DFT results

r2SCAN molecular dynamics run on Si(100)-(2×1), with one H on each dimer atom, after adding 5.1 HF per nm², one impact of a neutral 25 eV Ar atom, incident at 90° to the surface plane, undeflected path 1.55 Å from F and 1.44 Å from Si, respectively 0.4 Å above and 0.5 Å below the highest host atom, depth positive below that atom, target temperature 0 K (remark: one trajectory, not a mean) finished: slab kinetic energy at 1.2 fs = 0.00 eV, slab kinetic energy at 7.1 fs = 0.00 eV, slab kinetic energy at 13 fs = 0.03 eV, slab kinetic energy at 19 fs = 0.57 eV, slab kinetic energy at 21.5 fs = 1.28 eV, slab kinetic energy at 25.4 fs = 2.68 eV
r2SCAN+rVV10 on r2SCAN geometries run on Ge (space group Fd-3m, No. 227), cleavage along the (111) plane, cleaved between layers 2.46 Å apart, reconstructed surface cell 4.02 × 6.96 Å (remark: not checked against measurements) finished: relaxed cleavage energy (sum over both faces, most stable structure found in r2SCAN) = 2.53 J/m²